Computed values

Crystal & Space group & System & Method & Remark & Energy of substitution [eV] \\
\hline
Zr$_3$AlC$_2$ MAX phase & - & Ta substituting for Zr (3-fold site), 1 in 24 & HSE & - & 0.2 \\
RbAlPH & P6$_3$mc, No. 186 & As substituting for P, 1 in 18 & BEEF-vdW & doubtful: it includes the strain energy of another functional's geometry & 0.2 \\
LaPdAuIn & R3m, No. 160 & Li substituting for Au, 1 in 8 & MACE-MPA-0 (machine-learned potential) & - & 0.6 \\
ZnAs$_2$ & P2$_1$/c, No. 14 & Ni substituting for Zn (site 1 of 2), 1 in 8 & r²SCAN & - & 0.8 \\